DFT results

- La2AuGe (No. 225): PET-OMat-S (machine-learned potential) polycrystalline longitudinal sound velocity 3.151 km s⁻¹, shear sound speed (polycrystalline) 1.453 km s⁻¹, ΘD (elastic) 162.4 K
- HfPtS3Se (No. 6): PET-OMAD-S+D3(BJ) (machine-learned potential) (remark: doubtful: it relaxed to a cell whose proportions differ from the given one's by over 8%) volume 19.0 Å3/atom
- Fe4Co3(0001) (No. 166), 11.3 Å thick film: r²SCAN+rVV10 E_surf 2.95 J/m²
- K2TeI4 (No. 139), neutral vacant potassium site, 28-atom simulation cell: r2SCAN meta-GGA average outward breathing displacement of the defect's nearest neighbours 0.050 Å, maximum host-atom displacement 0.127 Å
- tetragonal scheelite BiVO4, cadmium-on-vanadium substitution, 1-in-4 replacement: HSE06 hybrid DFT (remark: doubtful: a hybrid seldom loses a moment, so this one has probably kept a false state from its start) calculated largest energy gap near the Fermi level 1.366 eV, calculated occupied-unoccupied gap 0.000 eV, total spin moment per cell 0.000 μB, maximum local spin moment 0.000 μB
- Ga2Al2P3As (No. 1), neutral phosphorus antisite on the arsenic site (next to 2 Al and 2 Ga), 32-atom simulation cell: MN12-SX calculated largest energy gap near the Fermi level 2.103 eV, calculated occupied-unoccupied gap 2.103 eV
- TiBiAl2O6 (R3): PBEsol+DMFT largest screened d-shell local moment in the paramagnetic phase 0.970 μB, instantaneous d-shell moment (maximum over sites) 1.304 μB
- RaPo3 (No. 127), bismuth-on-polonium substitution (6-fold site), 1-in-24 replacement: r2SCAN meta-GGA (remark: doubtful) ΔE_sub 1.06 eV
- Nb3SiN (Cmcm), neutral B interstitial, 30-atom cell, from the pure elements: r²SCAN+SOC (remark: doubtful: it includes the strain energy of another functional's geometry) defect formation enthalpy ΔHf 2.03 eV
- Ga8Al3 (No. 12), neutral gallium interstitial, supercell size: 44 atoms, chemical potential limit: Ga-rich: DFT-LDA (remark: doubtful: it includes the strain energy of another functional's geometry) defect formation enthalpy ΔHf 0.36 eV
- Y4ScP5 (No. 87), neutral interstitial lithium atom, 30-atom simulation cell: DFT (PBEsol) density of states N(E) averaged over approximately EF ± 0.4 eV 0.137 states/eV per atom
- Ta4Pd(001) (No. 69), 11.1 Å thick film: DFT (PBEsol) density of states N(E) averaged over approximately EF ± 0.2 eV 0.929 states/eV per atom
- Hf3Zr2SSe9 (No. 8), sheet, 1-layer-thick film: r²SCAN+D3(BJ) cleavage energy Ecl 0.34 J/m²
- NaLiO2 (Cmmm): LAK calculated band-gap energy 2.85 eV
- clinopyroxene MgGeO3 (No. 15), gallium-on-magnesium substitution (site 1 of 2), 1-in-8 replacement: r2SCAN meta-GGA a-axis length 9.601 Å, b-axis lattice constant 8.901 Å, c-axis lattice parameter 5.201 Å, mean distance between the dopant and its 6 nearest neighbours 2.015 Å, relative variation of the volume per atom 0.344 %
- CaLa3Pt8 (No. 160), neutral lanthanum antisite on the platinum site (site 4 of 4), 48-atom simulation cell: HSE12s density of states N(E) averaged over approximately EF ± 0.4 eV 0.391 states/eV per atom